Calculated properties

Within GGA-PBEsol, Tl₃GaAlSb₅ (Imm2) ((010)-plane biaxial strain: +1.6%) is found to have an electronic DOS in a window of about ±0.2 eV centered on the Fermi energy of 0.085 states/eV per atom, an energy relative to the unstrained structure of 3.708 meV atom⁻¹ and an average in-plane stress (tensile positive) of 1.138 GPa.
Fe₆InSb (P4/mmm) ((001) plane strained biaxially by +3.6%, remaining dimensions unchanged) was studied in DFT-LDA, where its electronic DOS in a window of about ±0.2 eV centered on the Fermi energy equals 1.056 states/eV per atom, its spin polarisation of the electronic states near the Fermi level equals -51.96 %, its max. atomic spin moment m_s equals 2.390 Bohr magnetons, its MAE per atom (> 0 for easy axis) equals -0.056 meV atom⁻¹, its magnetocrystalline anisotropy energy per unit volume (positive values favor an easy axis) equals -0.660 MJ/m³ and its m_L (most magnetic element) equals 0.069 Bohr magnetons.